Simulation summary

| Crystal | Space group | System | Theory | Remark | Change of the net moment by a vacancy [μB] |
|---|---|---|---|---|---|
| tetragonal Ca<sub>3</sub>Ga<sub>2</sub>O<sub>6</sub> | I4/mmm, No. 139 | neutral missing oxygen atom (VO) | DFT (r2SCAN) | - | 0.00 |
| tetragonal AsBrPt | P4<sub>2</sub>/mmc, No. 131 | neutral missing bromine atom (VBr) | DFT (r2SCAN) | - | 0.00 |
| monoclinic Mg<sub>2</sub>N<sub>3</sub>Nb | C2/c, No. 15 | neutral missing nitrogen atom (VN) | DFT (r2SCAN) | - | 0.00 |
| orthorhombic AlFe<sub>14</sub>Mn | Cmmm, No. 65 | neutral missing iron atom (VFe) | DFT (r2SCAN) | - | -1.29 |
| cubic Mg<sub>3</sub>NY<sub>3</sub> | Fd-3m, No. 227 | neutral missing nitrogen atom (VN) | DFT (r2SCAN) | - | 0.00 |
| tetragonal Bi<sub>2</sub>CaRh | P4/nmm, No. 129 | neutral missing bismuth atom (VBi) | r2SCAN+rVV10 | - | 0.01 |
| BaPr2PdO5 | P4/mbm, no. 127 | neutral O-site vacancy | DFT (r2SCAN) | 4f moments left out | 0.00 |
| monoclinic FePd<sub>13</sub> | C2/m, No. 12 | neutral missing iron atom (VFe) | DFT (r2SCAN) | - | -3.08 |
| tetragonal BaPt<sub>3</sub>Si | P4mm, No. 99 | neutral missing barium atom (VBa) | DFT (r2SCAN) | - | 0.00 |
| Fe2Co3Si | P-3m1 | neutral Co vacancy | DFT (r2SCAN) | - | -2.17 |
| tetragonal AuSi<sub>3</sub>Sr | I4mm, No. 107 | neutral missing strontium atom (VSr) | DFT (r2SCAN) | - | 0.00 |
| UHf3N4 | R-3m | neutral N vacancy | DFT (r2SCAN) | - | -0.19 |
| triclinic Li<sub>2</sub>O<sub>16</sub>Si<sub>5</sub>Zn<sub>5</sub> | P1, No. 1 | neutral missing oxygen atom (VO) | r2SCAN+U | - | 0.00 |
| Ti16C5N3 | Cm | neutral N vacancy | DFT (r2SCAN) | - | 0.00 |
| LaNiBN | P4/nmm | neutral N vacancy | DFT (r2SCAN) | - | 0.87 |
| Tb$_4$PbTe$_3$ | Pm$\bar{3}$m, No. 221 | neutral V$_{Te}$ | r2SCAN+rVV10 | 4f moments left out | 0.00 |
| tetragonal S<sub>4</sub>Se<sub>4</sub>SiV<sub>4</sub> | I-4m2, No. 119 | neutral missing selenium atom (Va<sub>Se</sub>) | r2SCAN+rVV10 | - | 2.04 |
| monoclinic Hf<sub>5</sub>N<sub>3</sub>Zr | C2/m, No. 12 | neutral missing nitrogen atom (VN) | DFT (r2SCAN) | - | 0.00 |
| monoclinic Mo<sub>2</sub>Se<sub>3</sub>Tc | P2<sub>1</sub>/m, No. 11 | neutral missing selenium atom (VSe) | DFT (r2SCAN) | - | 0.00 |
| tetragonal ordered Mg<sub>0.5</sub>Hg<sub>0.5</sub>Te | I-42d, No. 122 | neutral missing tellurium atom (VTe) | r2SCAN+rVV10 | - | 0.00 |
| orthorhombic Ag<sub>3</sub>AsS<sub>4</sub> | Pmn2<sub>1</sub>, No. 31 | neutral missing silver atom (VAg) | DFT (r2SCAN) | - | 0.00 |
| Ti6Fe7Al16 | Fm-3m | neutral Ti vacancy | DFT (r2SCAN) | - | -3.72 |
| Fe8Co2Ga | C2/m | neutral Fe vacancy | DFT (r2SCAN) | - | -2.29 |
| orthorhombic CuO<sub>2</sub>Zr<sub>4</sub> | Cmcm, No. 63 | neutral missing oxygen atom (VO) | DFT (r2SCAN) | - | 0.00 |